crystal & space group & case & theory & remark & total energy with respect to the P3m1 configuration with 8% unlike-atom pairs [meV per atom] \\
\hline
Nb$_2$SSe$_2$Te & P3m1 & P3m1 order with 31% unlike pairs & MACE-MPA-0 (machine-learned potential) & doubtful: it includes the strain energy of another functional's geometry & -1.032 \\